Calculated properties

r²SCAN+rVV10 run on amorphous As2Se3, reaction As-As + HF → As-F + H-As of one molecule with one As-As bond, at one 2.51 Å bond picked as typical, with the attacked As bonded to 2 Se and 1 As, and the leaving As to 2 Se and 1 As at angles of 94° and 101° to the bond, before the molecule comes (remark: a learned potential made the glass) finished: Bader atomic charge Q of the attacked arsenic centre = 0.32 e, net Bader charge on the departing As = 0.37 e